{"compound": "am-SiO2 with a surface OH concentration of 4.1 per nm²", "system": "intact adsorbed Si(nPr)Cl3, θ = 0.69 nm⁻²", "method": "r²SCAN on r²SCAN+rVV10 geometries", "remark": "one small patch, and a learned potential made the glass; the surface is metastable, as it has a lower form", "ΔE_vac (adsorbate-covered minus adsorbate-free surface) [eV]": 0.29}